* Ag3Bi2Sc in C2/m, monoclinic: LDA (remark: doubtful: the average over energy may be far from the value at the Fermi level itself, and can even change the other way) N(E) within ~0.4 eV of EF 0.359 states/eV per atom
* gold in C2/m, monoclinic, Cu_Au defect (site 2 of 2), 1 in 27: LDA (remark: doubtful) N(E) within ~0.4 eV of EF 0.249 states/eV per atom